Simulation summary

DFT (r2SCAN) predicts that the (10-14) surface of MnIr3 (R-3m) has an electron work function of 5.14 eV.